Simulation summary

We ran r²SCAN on HSE06 geometries on carbon at the oxygen position complexed with zirconium at the hafnium position in monoclinic HfO2 (charge -1, spin 1/2, on the O site with 4 Hf at a mean 2.20 Å, about C1 symmetry, nucleus: O with 4 Hf at 2.13 to 2.28 Å, 2.66 Å from the atom with the most spin) (remark: this charge is never the stable one) and found that its ¹⁷O quadrupolar coupling constant CQ is -0.78 MHz and its Voronoi atomic spin population ρ is 0.028 electrons.
We ran r²SCAN on HSE06 geometries on magnesium at the zirconium position complexed with yttrium at the zirconium position in monoclinic ZrO2 [#14] (charge 0, spin 1/2, about C1 symmetry, nucleus: O with 3 Zr at 2.06 to 2.16 Å, 3.33 Å from the atom with the most spin) and found that its ¹⁷O quadrupolar coupling constant CQ is 0.89 MHz and its Voronoi atomic spin population ρ is 0.091 electrons.